Computed values

1. gas-phase dissociative ionization e⁻ + AsCl2(NHMe) → AsCl2 + NHMe⁺ (rearranged) + 2 e⁻: ωB97M-V//ωB97X-D3(BJ) (remark: not checked against measurements) thermochemical threshold energy at 0 K 8.71 eV
2. an isolated pair of neutral C and Sn atoms, lowest electronic state found, positive if the Sn end is positive: scalar-relativistic r²SCAN dipole moment (1.6 Å apart) 1.59 D, dipole moment (1.8 Å apart) 2.02 D
3. clean (010)-oriented NiSi surface (Pnma convention, b shorter than a and c), C atom (bonded to 2 O and C, and to Si of the surface) of intact adsorbed EtCOOH, surface coverage 0.89 nm⁻²: PBEsol ΔSCF on r²SCAN+rVV10 geometries (remark: not checked against measurements; the thin slab distorts; the surface is metastable, as it has a lower form; at best metastable, as a reacted form is lower; a bond of the surface opens) core-level C 1s binding-energy shift (relative to C bonded to 2 O and C in gaseous EtCOOH, after adding the adsorbate-free surface's work function) -3.37 eV
4. otherwise H-terminated 4H-SiC(000-1), reaction SiCl3CH3(g) → SiCl2CH3* + Cl* (dissociative adsorption) at two neighbouring top atoms (bare C and bare C), periodic surface cell, 0.98 nm²: HSE06-D3(BJ)//r²SCAN+rVV10 (remark: not checked against measurements) adsorption energy before reaction (negative if bound) -0.61 eV, reaction energy (from the separated reactants to the product) -2.92 eV
5. α-cristobalite SiO2(101) with 4.9 Q³ silanols/nm², surface O atom (bonded to Si, and to Al of the adsorbate; 0.3 Å below the adsorbate-free surface's top heavy atom) beside the adsorbed product of the step O-H* + AlMe2(OiPr) → O-AlMe(OiPr)* + CH4, surface coverage 0.61 nm⁻²: PBEsol ΔSCF on r²SCAN+rVV10 geometries (remark: its lab check passed, but had no case like this; the product may have lower forms) core-level O 1s binding energy (from the vacuum level of the adsorbate-free surface, calibrated to one measured line) 536.76 eV, core-level O 1s binding-energy shift (relative to the substrate's own line) -1.18 eV
6. gas-phase dissociation BMe2(NMe3)⁺ → BMe(NMe3) + CH3⁺: ωB97M-V//ωB97X-D3(BJ) (remark: not checked against measurements) dissociation energy at 0 K 9.28 eV
7. B at the Σ5 (210)[001] symmetric tilt grain boundary in bcc Mo, one solute atom per 0.89 nm²: r2SCAN (remark: not checked against measurements) free-surface segregation energy from an interstitial site in bulk Mo (negative if bound) (solute at its most stable site on either fracture surface) -3.00 eV
8. adsorbed AlCl3 on Al/Rh-terminated RhAl(110): r²SCAN+rVV10//rev-vdW-DF2 (remark: the same calculation in rev-vdW-DF2 missed its lab check) adsorption energy (negative if bound) -2.15 eV, formation energy (against Al(s), HCl(g) and H2(g)) -5.27 eV
9. 2H-MoSe2, As_i: HSE06 (remark: a lower state may be missing; a charge may not be stable; a further charge may be stable; this method missed its lab check) highest stable charge 3 e
10. isolated neutral Y–Y atom pair, lowest electronic state found, unrestricted calculation: scalar-relativistic r²SCAN net number of unpaired spins (1.3 Å apart) 4, net number of unpaired spins (1.4 Å apart) 4, net number of unpaired spins (1.5 Å apart) 4, net number of unpaired spins (1.6 Å apart) 4, net number of unpaired spins (1.8 Å apart) 4, net number of unpaired spins (2 Å apart) 0.00
11. TiAl3 in I4/mmm, slip on (001) with slip vector [010], interlayer distance across the slip plane: 2.14 Å: r2SCAN (remark: not checked against measurements) unstable stacking fault energy (relaxed only along the normal) 2028 mJ/m², fraction of the slip at the energy's maximum (relaxed only along the normal) 0.5, greatest restoring stress (relaxed only along the normal) 17.08 GPa
12. unfunctionalized Cu2O(111), ordered monolayer of the thiol C6HF5S (R-SH → RS* + H*, R = pentafluorophenyl, H* on a surface anion), packing density 3.23 molecules/nm², 2 per supercell: optB88-vdW on rev-vdW-DF2 geometries (remark: not checked against measurements; a non-stoichiometric surface may be more stable; the molecules pull a cation off the surface, and may etch it) reaction energy per molecule (from the uncoated surface and the gas, negative if favourable) -2.37 eV
13. the reaction Ta((CH3)3CN)(N(CH3)2)(NH)* → Ta((CH3)3CN)(N(CH3)2)* + NH* on N-terminated ε-TaN(10-11): harmonic transition-state theory on rev-vdW-DF2 (remark: this method missed its lab check on barriers) log10 of the forward rate constant in s⁻¹ (200 °C) 2.2, log10 of the forward rate constant in s⁻¹ (300 °C) 4.0, log10 of the forward rate constant in s⁻¹ (400 °C) 5.3, log10 of the backward rate constant in s⁻¹ (300 °C, per site at unit coverages) 5.8
14. carbon-bridged OSG (SiCOH) with bridging CH2:O = 1:3 (model Si32C16O48H32), one H2O molecule, one amorphous cell, at the diffusion path's bottleneck, nearest atom 1.75 Å from its center in the gas-free matrix, minimum penetrant–matrix distance H–O 1.89 Å: transition-state theory on r²SCAN+rVV10 (remark: not checked against measurements; the glass is a bond-switching model; uncertain by an order of magnitude or more; a real film may be far more permeable) log10 of the permeability in mol/(m s Pa) (that cell's, dilute gas, 200 °C) -13.7, log10 of the permeability in mol/(m s Pa) (that cell's, dilute gas, 400 °C) -14.0
15. H-terminated In0.25Ga0.75N(000-1), reaction Mg(C5H5)2(g) + H* → MgC5H5* + C5H6(g) (exchange with a surface group; the molecule's C atom bonds to the surface group's H atom, and the rest of the molecule stays on the surface) at a surface N atom, θ_H = 0.75 ML, cell area 1.11 nm²: r²SCAN+rVV10 (remark: one random arrangement of the alloy) Bader charge of the reacting N atom at the transition state -1.65 e, Bader charge of the reacting H atom at the transition state 0.28 e, Bader charge of the reacting Mg atom at the transition state 1.73 e
16. breaking of the In-As bond in a cluster model of InAs, In(OH)2(H2O)-AsH2, on reaction with HF2⁻ in the aqueous phase, 3 added explicit waters, c(etchant) = 1 mol/L, via initial addition of the new group to the metal: PBE0-D3(BJ)/SMD//B3LYP-D4 (remark: this method missed its lab check; the metal has fewer neighbors than in many solids, so may react far more easily than its film; the metal may hold too few waters; ωB97M-V's barriers on metals are below measured ones) Gibbs energy barrier at 25 °C (largest rise from the reactants or any minimum reached first, even off the path) 98.2 kJ/mol, log10 of the Eyring rate per bond in s⁻¹ (25 °C, 1 mol/L of etchant) -4.4
17. OH-terminated amorphous Al2O3 (7.2 OH nm⁻²), reaction O-H* + Mo(NMe2)4 → O-Mo(NMe2)3* + HNMe2 (Mo(NMe2)4 = tetrakis(dimethylamido)molybdenum) at a full inhibitor layer of acetylacetone (enol) (bound by Hacac + OH* → C5H7O2* + H2O; 3.6 per nm²), simulation cell cross-section 1.11 nm²: r²SCAN+rVV10 (remark: a surface atom is drawn up, over an unknown barrier; an unconfirmed saddle; one patch of a glass that a learned potential made; the slab has a lower form) Bader charge of the reacting O atom at the transition state -1.45 e, Bader charge of the reacting H atom at the transition state 0.58 e, Bader charge of the reacting Mo atom at the transition state 1.94 e, Bader charge of the reacting N atom at the transition state -1.20 e
18. gas-phase reaction Al(OEt)3 + HF → AlF(OEt)2 + EtOH: PBE0-D3(BJ) (remark: not checked against measurements) reaction enthalpy at 298 K -43.8 kJ/mol, reaction entropy at 298 K and 1 bar 39 J/(mol K)
19. gaseous SeH(CF3), name: hydrido(trifluoromethyl)selenium: B2GP-PLYP-D3(BJ)//ωB97X-D3(BJ) (remark: not checked against measurements) adiabatic ionization energy 9.95 eV, adiabatic electron affinity 0.21 eV, anion vertical detachment energy 2.06 eV
20. the gas-phase dissociative electron attachment e⁻ + Zn(SiCl3)Cl → Zn(SiCl3) + Cl⁻: PBE0-D3(BJ)//ωB97X-D3(BJ) (remark: not checked against measurements) thermochemical threshold energy at 0 K 0.87 eV
21. one indium atom on free-standing graphene with a six-atom hole (one ring) whose 6 rim atoms are replaced by oxygen, at the first-order saddle point of the penetration path: r²SCAN+rVV10 (remark: the spin state depends on the k-mesh) Hirshfeld moment of In 0.00 μB, net spin moment 0.67 μB
22. solid Ta(C5H10N)5 (C5H10N has SMILES C1CC[N-]CC1), molecular crystal, space group P21/c, 4 formula units per primitive cell: rev-vdW-DF2 mean Ta-N bond length 2.047 Å, shortest intermolecular H-H contact 2.12 Å, shortest intermolecular C-H contact 2.80 Å, shortest intermolecular C-C contact 3.46 Å
23. Sc in place of Hf at the 180° domain wall on (010) in polar orthorhombic (Pca21) HfO2, with the tetragonal pattern kept and the polar layers in register, charge -1, defect at (0, 0, 0) of the non-polar parent's cell, one defect per 53 Å² of wall: r²SCAN on r²SCAN+rVV10 geometries (remark: not checked against measurements; uncorrected for its images' field, which can attract the wall) binding energy to the wall (positive if they attract) 0.000 eV, size of its energy difference between the two domains 0.000 eV
24. amorphous Ga2O3, O atom (neighbours Ga at 1.87 Å (which has 3 O), Ga at 1.95 Å (5 O), Ga at 1.95 Å (4 O); 1.91 Å from the defect) at an O vacancy holding one H (charge 0; as H on metal; the missing O was bonded to 3 Ga; nearest metals Ga at 1.2 Å, Ga at 1.8 Å, Ga at 2.5 Å, Ga at 3.1 Å and Ga at 3.2 Å): HSE06 on r²SCAN geometries (remark: a learned potential made the glass; this form is never the stable one in HSE06) net s spin on the atom (in its PAW sphere) 0.004 electrons, net p spin on the atom (in its PAW sphere) 0.073 electrons
25. gas-phase dissociation Ir(acac)3 → Ir(acac)2 + acac, acac: acetylacetonato: ωB97M-V//ωB97X-D3(BJ) (remark: not checked against measurements) bond dissociation energy at 0 K 3.34 eV
26. wurtzite-type Al0.75Sc0.25N with boron substituted on 8.33% of the cation sites, film orientation (0001), biaxial strain +2%, one Al32Sc12B4N48 SQS, switching path: uniform, via layered hexagonal: PBEsol spontaneous polarization (half the charge switched along c) 107.8 μC/cm²
27. interstitial O2 in an amorphous In–Ga–Zn oxide with atomic ratio In:Ga:Zn = 2:3:1, charge 0, as a triplet O2 molecule, with O bonded to In at 2.53 Å, and O bonded to no metal: r2SCAN (remark: a learned potential made the glass) O-O bond length 1.208 Å, highest harmonic wavenumber of the defect's atoms, with the host held 1562 cm-1, mean Bader charge of that O -0.05 e
28. L12 TiZn3 in Pm-3m: rev-vdW-DF2 (remark: not checked against measurements) harmonic free energy of formation at 200 °C -0.178 eV/atom, harmonic free energy of formation at 300 °C -0.172 eV/atom, harmonic free energy of formation at 400 °C -0.166 eV/atom
29. A-type La2O3, N_i: DD-RSH-CAM (remark: a lower state may be missing; a charge may not be stable; this method missed its lab check on levels) zero phonon line (hole capture at charge 0) 3.17 eV, relaxation energy (hole capture at charge 0) 1.59 eV, mean phonon energy (hole capture at charge 0) 98 meV, classical barrier to nonradiative capture (hole capture at charge 0) 0.39 eV, emission peak if radiative (hole capture at charge 0) 1.58 eV, emission width at 300 K (hole capture at charge 0) 0.95 eV
30. fivefold-coordinated site on the α-AlF3 (01-12) surface, reaction Al(C2H5)* + 2 F* → Al vacancy + AlF2(C2H5)(g) at a top Al atom (originally bonded to 5 F), 1.92 nm^2 surface supercell: ωB97M-V//r²SCAN+rVV10 (remark: not checked against measurements; a state may be metastable) desorption energy of the etch product 4.70 eV
31. Σ9 (114)[1-10] symmetric tilt grain boundary in rock-salt HfN: r2SCAN (remark: not checked against measurements) grain boundary energy 1.788 J/m², excess volume per area 0.92 Å
32. Si2N2O in Cmc21, B on Si's site next to a vacancy of N, charge 0, C1 symmetry, local vibrational mode: the 2nd highest of 2, mostly of atoms other than the defect's B, in a phonon gap: r2SCAN (remark: may lie within the host's longitudinal optical band) share of the mode's kinetic energy (on a nearby Si, the higher in share of 2 such) 0.25, share of the mode's kinetic energy (on an O 1.38 Å from the defect's B) 0.22, share of the mode's kinetic energy (on an N 1.47 Å from the defect's B) 0.10, share of the mode's kinetic energy (on a nearby Si, the lower in share of 2 such) 0.10, share of the mode's kinetic energy (on the defect's B) 0.09, share of the mode's kinetic energy (on an N 1.49 Å from the defect's B) 0.07